Calculated properties

Q: What does r2SCAN give for CaAl₂P₂ (space group R-3m)?
A: The formation energy per atom is -0.89 eV/atom.

Q: What does r2SCAN+rVV10 give for Zn(OH)F (space group Pnma)?
A: The formation energy per atom is -1.82 eV/atom.

Task: estimate the r2SCAN result for K2PdP2 (space group Cmcm).
Answer: formation energy per atom -0.63 eV/atom

Task: estimate the r2SCAN+U+rVV10 result for MnBr₃ (space group R3).
Answer: formation energy per atom -0.86 eV/atom

Task: estimate the r2SCAN result for La₂URu₃ (space group P6₃/mmc).
Answer: formation energy per atom -0.46 eV/atom

Q: What does r2SCAN give for ErTl (space group Pm-3m)?
A: The formation energy per atom is -0.41 eV/atom.

Task: estimate the r2SCAN result for PdPtBe (space group P4/mmm).
Answer: formation energy per atom -0.56 eV/atom

Task: estimate the r2SCAN result for Na₂PtH₅ (space group P4/mmm).
Answer: formation energy per atom -0.40 eV/atom

Task: estimate the r2SCAN result for Rh2IrSn (space group I4/mmm).
Answer: formation energy per atom -0.16 eV/atom

Q: What does r2SCAN give for SrMg₄P (space group Cmcm)?
A: The formation energy per atom is -0.41 eV/atom.

Q: What does r2SCAN give for BaIr₃Ga₂ (space group P6/mmm)?
A: The formation energy per atom is -0.49 eV/atom.

Q: What does r2SCAN give for Cs2MgH4 (space group C2/m)?
A: The formation energy per atom is -0.31 eV/atom.

Task: estimate the r2SCAN+rVV10 result for Cs₂PtSe₂ (space group Immm).
Answer: formation energy per atom -1.09 eV/atom

Task: estimate the r2SCAN result for LaMg₂Si₂ (space group I4/mmm).
Answer: formation energy per atom -0.50 eV/atom

Task: estimate the r2SCAN+rVV10 result for Cs₂(HF₂)Br (space group P4/mmm).
Answer: formation energy per atom -2.30 eV/atom

Task: estimate the r2SCAN result for YPtAs (space group F-43m).
Answer: formation energy per atom -1.02 eV/atom

Q: What does r2SCAN give for Li4BaCu2 (space group P4/mmm)?
A: The formation energy per atom is 0.08 eV/atom.

Q: What does LDA give for Ba₂CdH₆ (space group Fm-3m)?
A: The formation energy per atom is -0.45 eV/atom.

Task: estimate the PBE result for Ca₂YbAl₂H₂ (space group I4/mmm).
Answer: formation energy per atom -0.36 eV/atom

Q: What does r2SCAN give for BaCu2Si2 (space group I4/mmm)?
A: The formation energy per atom is -0.26 eV/atom.

Task: estimate the r2SCAN+rVV10 result for NaAlSeS (space group Cc).
Answer: formation energy per atom -1.31 eV/atom

Task: estimate the r2SCAN result for ZrRuSb (space group P-62m).
Answer: formation energy per atom -0.61 eV/atom

Q: What does r2SCAN+rVV10 give for Lu₂Ag₂CdSe₅ (space group C2/m)?
A: The formation energy per atom is -1.18 eV/atom.

Task: estimate the PBEsol result for YSnF (space group P4/nmm).
Answer: formation energy per atom -1.90 eV/atom

Q: What does r2SCAN+rVV10 give for PNO₅ (space group Pnma)?
A: The formation energy per atom is -1.12 eV/atom.

Q: What does r2SCAN give for Sr₂HfSnO₆ (space group P2₁/m)?
A: The formation energy per atom is -3.08 eV/atom.

Q: What does r2SCAN give for NaCa₂Pt₂ (space group Immm)?
A: The formation energy per atom is -0.72 eV/atom.

Q: What does r2SCAN give for garnet-type Cd₃Sc₂Ge₃O₁₂?
A: The formation energy per atom is -2.23 eV/atom.

Q: What does r2SCAN+rVV10 give for KAsSe₂ (space group Ama2)?
A: The formation energy per atom is -0.68 eV/atom.

Q: What does r2SCAN give for PtBeZn (space group Cmcm)?
A: The formation energy per atom is -0.53 eV/atom.

Q: What does r2SCAN give for Mn2O3 (space group R-3)?
A: The formation energy per atom is -2.07 eV/atom.
In the lab, Mn2O3 (phase not stated) shows a formation enthalpy of -228.4 kcal/mol (single crystal, 298 K).

Task: estimate the r2SCAN result for CsAcHg₄ (space group P6/mmm).
Answer: formation energy per atom -0.42 eV/atom